DFT results

Formula  Symmetry  System  Method  Result
LiAgAl2S4  Pc  start: r²SCAN  G0W0@r2SCAN  lowest direct E_g^QP (G0W0 from r2SCAN) 4.69 eV; offset of the smallest direct gap above the band gap in G0W0 starting from r2SCAN 0.18 eV
In3Hg3Cs2  P-6m2  -  DFT-r2SCAN  net spin moment 0.0 μB per atom